Formula & Case & Method & Result \\
\hline
gaseous GeCl3I⁻ & doublet, anion of: trichloroiodogermane & ωB97X-D3(BJ) & shortest Ge–Cl bond length (central atom to ligand) 2.218 Å; largest Ge–Cl separation between centre and ligand 2.287 Å; Ge-I internuclear distance 2.793 Å; θ(Cl–Ge–Cl) 101 °; smallest chlorine–germanium–iodine angle 104 °; max. bond angle Cl-Ge-I 141 ° \\
gaseous GeCl3(acac) & name: (acetylacetonato)trichlorogermane & ωB97X-D3(BJ) & shortest Ge–Cl bond length (central atom to ligand) 2.134 Å; largest Ge–Cl separation between centre and ligand 2.179 Å; shortest Ge–O bond length (central atom to ligand) 1.847 Å; largest Ge–O separation between centre and ligand 2.008 Å; smallest chlorine–germanium–chlorine angle 97 °; max. bond angle Cl-Ge-Cl 122 ° \\